Simulation summary

1. LaAl(PO4)2 (P-3): r2SCAN meta-GGA rms thermal displacement of O atoms parallel to c at 298 K 0.090 Å, rms displacement of O perpendicular to c at 298 K 0.089 Å